Calculated properties

[HSE06] Fe₂CoMn₃ in P2/m, #10, -1.5% (010) biaxial strain: magnetization M = 0.00 μ_B/atom
[HSE12s] CoAu₇ in I4/mmm, #139: magnetization M = 0.00 μ_B/atom
[HSE03] Co2CrGaO6 in R3, -0.8% biaxial strain in the (0001) plane: magnetization M = 0.30 μ_B/atom
[r2SCAN] RuPd₃Co₂ in P3m1, #156: magnetization M = 0.85 μ_B/atom
[GAM] Fe₃NiSi₄ in R3, #146: magnetization M = 0.29 μ_B/atom
[WC] PuGa in R-3m (remark: not the ground state): magnetization M = 2.09 μ_B/atom
[PBEsol] Ru₂Pt₂PdMn₂Ni in C2/m, #12: magnetization M = 0.71 μ_B/atom
[r2SCAN] BaSrCrNbO₆ in F-43m, #216, antiferromagnetic order between adjacent (111) planes: magnetization M = 0.00 μ_B/atom